DFT results

formula  system  functional  remark  net s spin on the atom (in its PAW sphere) [electrons]
amorphous form of InGaZnO$_{4}$  H atom (neighbours Zn at 1.72 Å (which has 3 O), Zn at 1.81 Å (4 O); nearest O at 2.46 and 2.49 Å; H at 2.21 Å) with the most spin in its sphere at an O vacancy holding two H (charge +1; as two H on metals; the missing O was bonded to 1 Ga and 3 Zn; nearest metals Zn at 1.8 Å, Zn at 1.9 Å, Zn at 2.6 Å, Ga at 3.1 Å and In at 3.4 Å)  HSE06 on r²SCAN geometries  a learned potential made the glass; the structure isn't a minimum in HSE06; this form is never the stable one in HSE06  0.215